DFT results

Compound	Space group	Theory	Average volume per atom [Å3/atom]
La3Pt2CuIn3	P-62m	r2SCAN	24
SrSiH₆	R3̄m	HSE06	10
Ge4Sn	C2/m	r2SCAN	25
Hg3ZnSe4	I-42m	AM05	28
Ta₂Rh₃	Fdd2	PBEsol	15
ZrHfSi₂Bi₂	P4mm	PET-OMAD-S (machine-learned potential)	21
Ni₆Ga₈Al	R3̄	r2SCAN	14
AgCu₂Al₄	I4mm	PBEsol	15